First-principles data

Formula  Space group  Method  Result
tetragonal SrCaIr₂Si₂  P4mm  HSE12s+SOC  mean atomic volume 22.0 A^3/atom
LiTlSSe  Cc  r²SCAN  CBM effective mass 0.25 m_0
trigonal Si₂GeSn  P3m1  GGA-PBEsol  N(E) within ~0.2 eV of E_F 0.154 states/eV per atom; average band velocity magnitude at E_F 3.810 10⁵ m/s
orthorhombic InAl₃P₂As₂  Cmm2  GGA-PBEsol  lowest q = 0 optical phonon frequency ν_opt (minus sign if imaginary) 75.16 cm-1; mean phonon thermal conductivity κ_ph at a temperature of 300 K 22.47 W/m·K; mean phonon thermal conductivity κ_ph at 300 K, excluding phonon-isotope scattering 22.51 W/m·K